Computed values

compound  symmetry  case  theory  result
Cu3Au-type Pt3Sn  -  Cu-for-Sn substitution, site fraction 1/8  PBEsol  ΔE_sub 1.28 eV
CsLiTiF6  P312  -  N12-SX  calculated E_g^dir 6.932 eV